First-principles data

PbCa3O4 in Pm-3m was studied in SevenNet-l3i5 (machine-learned potential), where its formation energy from the elements equals -2.4 eV per atom.